Calculated properties

Formula & Symmetry & Functional & Result \\
\hline
RbCd$_{4}$AsP$_{2}$ & R-3m & r2SCAN+SOC & valence spin splitting 0.00 meV; valence spin splitting coefficient α 0.00 eV Å; conduction spin splitting 0.00 meV; conduction spin splitting coefficient α 0.00 eV Å \\
Cs$_{2}$Rb$_{3}$KCl$_{6}$ & C2/m & r2SCAN+SOC & valence spin splitting 0.00 meV; valence spin splitting coefficient α 0.00 eV Å; conduction spin splitting 0.00 meV; conduction spin splitting coefficient α 0.00 eV Å \\
(NH$_{4}$)$_{2}$PtI$_{6}$ & Fm-3m & r2SCAN+SOC & valence spin splitting 0.00 meV; valence spin splitting coefficient α 0.00 eV Å; conduction spin splitting 0.00 meV; conduction spin splitting coefficient α 0.00 eV Å \\
C$_{13}$H$_{20}$O$_{4}$ & C2 & r2SCAN+SOC & valence spin splitting 0.00 meV; conduction spin splitting 0.00 meV \\
Rb2USe3S & Immm & r2SCAN+SOC & valence spin splitting 0.00 meV; valence spin splitting coefficient α 0.00 eV Å; conduction spin splitting 0.00 meV; conduction spin splitting coefficient α 0.00 eV Å \\
Hf$_{3}$O$_{3}$N$_{2}$ & Cm & r2SCAN+SOC & valence spin splitting 80 meV; conduction spin splitting 20 meV; conduction spin splitting coefficient α 0.09 eV Å \\
Ba$_{2}$Sb$_{2}$O$_{7}$ & Imma & r2SCAN+SOC & valence spin splitting 0.00 meV; valence spin splitting coefficient α 0.00 eV Å; conduction spin splitting 0.00 meV; conduction spin splitting coefficient α 0.00 eV Å \\
LiBa2GaO4 & P21/m & r2SCAN+SOC & valence spin splitting 0.00 meV; valence spin splitting coefficient α 0.00 eV Å; conduction spin splitting 0.00 meV; conduction spin splitting coefficient α 0.00 eV Å \\
Ag7NbS6 & P1 & r2SCAN+SOC & valence spin splitting 12 meV; valence spin splitting coefficient α 0.14 eV Å; conduction spin splitting 0.00 meV \\
RbAuO$_{2}$ & Cmcm & r2SCAN+SOC & valence spin splitting 0.00 meV; valence spin splitting coefficient α 0.00 eV Å; conduction spin splitting 0.00 meV; conduction spin splitting coefficient α 0.00 eV Å \\
C11H17NO4 & Cc & r2SCAN+SOC & valence spin splitting 0.00 meV; conduction spin splitting 0.00 meV \\
CsBr$_{4}$ & P2$_{1}$/c & r2SCAN+SOC & valence spin splitting 0.00 meV; valence spin splitting coefficient α 0.00 eV Å; conduction spin splitting 0.00 meV; conduction spin splitting coefficient α 0.00 eV Å \\
Ag$_{2}$Sc$_{2}$HfS$_{6}$ & P-31m & r2SCAN+SOC & valence spin splitting 0.00 meV; valence spin splitting coefficient α 0.00 eV Å; conduction spin splitting 0.00 meV; conduction spin splitting coefficient α 0.00 eV Å \\
Cs$_{2}$LiTlCl$_{6}$ & Fm-3m & r2SCAN+SOC & valence spin splitting 0.00 meV; valence spin splitting coefficient α 0.00 eV Å; conduction spin splitting 0.00 meV; conduction spin splitting coefficient α 0.00 eV Å \\
Tl$_{2}$Sc$_{2}$TeS$_{6}$ & C2/m & r2SCAN+SOC & valence spin splitting 0.00 meV; valence spin splitting coefficient α 0.00 eV Å; conduction spin splitting 0.00 meV; conduction spin splitting coefficient α 0.00 eV Å \\
BaLuHO$_{2}$ & P3$_{2}$21 & r2SCAN+SOC & valence spin splitting 0.00 meV; conduction spin splitting 12 meV \\
C$_{22}$H$_{20}$N$_{6}$NiS$_{4}$ & P-1 & r2SCAN+SOC & valence spin splitting 0.00 meV; valence spin splitting coefficient α 0.00 eV Å; conduction spin splitting 0.00 meV; conduction spin splitting coefficient α 0.00 eV Å \\
CoGaTeO$_{6}$ & P4$_{2}$nm & r2SCAN+SOC & valence spin splitting 0.00 meV; conduction spin splitting 0.00 meV \\
C16H30Cl4N4O2U & P-1 & r2SCAN+SOC & valence spin splitting 0.00 meV; valence spin splitting coefficient α 0.00 eV Å; conduction spin splitting 0.00 meV; conduction spin splitting coefficient α 0.00 eV Å \\
TlGaSiO$_{4}$ & P6$_{3}$ & r2SCAN+SOC & valence spin splitting 2 meV; conduction spin splitting 0.00 meV; conduction spin splitting coefficient α 0.06 eV Å \\
RbSrBiBr$_{6}$ & P-31c & r2SCAN+SOC & valence spin splitting 0.00 meV; valence spin splitting coefficient α 0.00 eV Å; conduction spin splitting 0.00 meV; conduction spin splitting coefficient α 0.00 eV Å \\
NaAcSe2 & R-3m & r2SCAN+SOC & valence spin splitting 0.00 meV; valence spin splitting coefficient α 0.00 eV Å; conduction spin splitting 0.00 meV; conduction spin splitting coefficient α 0.00 eV Å \\
FeSeS & P2/m & r2SCAN+SOC & valence spin splitting 0.00 meV; valence spin splitting coefficient α 0.00 eV Å; conduction spin splitting 0.00 meV; conduction spin splitting coefficient α 0.00 eV Å \\
NH4LuP2O7 & P21/c & r2SCAN+SOC & valence spin splitting 0.00 meV; valence spin splitting coefficient α 0.00 eV Å; conduction spin splitting 0.00 meV; conduction spin splitting coefficient α 0.00 eV Å \\
Li$_{4}$I$_{3}$Br & Pmn2$_{1}$ & r2SCAN+SOC & valence spin splitting 0.00 meV; conduction spin splitting 0.00 meV \\
LaAuN & I4/mmm & r2SCAN+SOC & valence spin splitting 0.00 meV; valence spin splitting coefficient α 0.00 eV Å; conduction spin splitting 0.00 meV; conduction spin splitting coefficient α 0.00 eV Å \\
Sc$_{2}$CHF & P3m1 & r2SCAN+SOC & valence spin splitting 0.00 meV; conduction spin splitting 0.00 meV \\
K$_{2}$LiLuSb$_{2}$ & Ibam & r2SCAN+SOC & valence spin splitting 0.00 meV; valence spin splitting coefficient α 0.00 eV Å; conduction spin splitting 0.00 meV; conduction spin splitting coefficient α 0.00 eV Å \\
K2PbThTe4 & P2/m & r2SCAN+SOC & valence spin splitting 0.00 meV; valence spin splitting coefficient α 0.00 eV Å; conduction spin splitting 0.00 meV; conduction spin splitting coefficient α 0.00 eV Å \\
NaBaInS$_{3}$ & Cmcm & r2SCAN+SOC & valence spin splitting 0.00 meV; valence spin splitting coefficient α 0.00 eV Å; conduction spin splitting 0.00 meV; conduction spin splitting coefficient α 0.00 eV Å \\
SrGaNpO$_{6}$ & P-31c & r2SCAN+SOC & valence spin splitting 0.00 meV; valence spin splitting coefficient α 0.00 eV Å; conduction spin splitting 0.00 meV; conduction spin splitting coefficient α 0.00 eV Å \\
Li$_{2}$YAsO & P4/mmm & r2SCAN+SOC & valence spin splitting 0.00 meV; valence spin splitting coefficient α 0.00 eV Å; conduction spin splitting 0.00 meV; conduction spin splitting coefficient α 0.00 eV Å \\